## AlB2N3 in No. 9, (010) surface plane, film thickness 12.1 Å
r²SCAN results
mean distance to the nearest neighbour: 1.507 Å
distance between the film's outermost nuclei: 10.27 Å
shortest distance between two atoms: 1.423 Å

## AgOPTh in No. 129, (100) surface plane, film thickness 5.9 Å
r²SCAN results
mean distance to the nearest neighbour: 2.411 Å
distance between the film's outermost nuclei: 4.430 Å
shortest distance between two atoms: 2.196 Å